First-principles data

At the PET-OMat-S (machine-learned potential) level, Rh3Ta2 (I4/mmm) shows an elastic stiffness constant C11 of 248.4 GPa, an elastic stiffness constant C12 of 279.9 GPa, an elastic stiffness constant C13 of 153.5 GPa, an elastic stiffness constant C33 of 301.3 GPa and an elastic stiffness constant C44 of 63.63 GPa.

At the r2SCAN meta-GGA level, In6Co (P4/mmm) (+2% uniaxial strain along [100]) shows a c of 8.054 Å, a theoretical density of 7.627 g/cm³, a mean nearest-neighbour (NN) spacing of 2.831 Å, a minimum first-shell distance around In of 2.676 Å, a maximum first-shell In–neighbour separation r_max of 3.418 Å and a mean transverse normal strain of -0.655 %.